Within r²SCAN+rVV10, the interface between Au(111) and calcite-structured CaCO3(10−14) is found to have an equilibrium interface separation deq of 2.56 Å.
Within r²SCAN+rVV10, Os(0001) on ZnWO4(010) (wolframite structure) is found to have an equilibrium interface separation deq of 2.03 Å.